Simulation summary

r2SCAN gives V on Si's site at the 30° Shockley partial in Si [Fd-3m] (Burgers vector 1/6⟨112⟩, line along ⟨110⟩, glide plane (111), core structure: glide set, with its core atoms paired along the line, one defect per 15.4 Å of line) (remark: this method missed its lab check; for the charge and state that HSE06 prefers) a binding energy to the dislocation in charge state -1 (positive = attractive) of 0.47 eV and a binding energy to the dislocation in charge state 0 (positive = attractive) of 0.92 eV.
r²SCAN on PBEsol geometries gives the Mo vacancy at the 1/2⟨111⟩ 71° mixed dislocation in Mo [Im-3m, No. 229] (b = 1/2⟨111⟩, ξ ∥ ⟨111⟩, (110) glide plane, defect repeated periodically every 8.1 Å along the line) (remark: this method missed its lab check in other metals) a defect–dislocation interaction energy, with attraction counted as positive of 2.05 eV.
HSE06 on r²SCAN geometries predicts that Bi on As's site at the Ga core of the 90° Shockley partial in GaAs [F-43m, No. 216] (Burgers vector 1/6⟨112⟩, line along ⟨110⟩, glide plane (111), core structure: glide set, with the double-period reconstruction, one defect per 16.0 Å of line) (remark: the same calculation in r2SCAN missed its lab check in Si) has a binding energy to the dislocation (positive = attractive) at a Fermi level 0.45 eV above the VBM of 0.79 eV and a binding energy to the dislocation (positive = attractive) at a Fermi level 1.19 eV above the VBM of 0.58 eV.
dielectric-dependent r²SCAN hybrid on r²SCAN geometries gives B on C's site at the C core of the basal 90° Shockley partial in SiC [P63mc] (4H polytype, Burgers vector 1/3⟨1-100⟩, line along ⟨11-20⟩, glide plane (0001), core structure: glide set, with the single-period reconstruction, one defect per 12.3 Å of line) (remark: the same calculation in r2SCAN missed its lab check in Si) a binding energy to the dislocation in charge state -1 (positive = attractive) of 1.13 eV.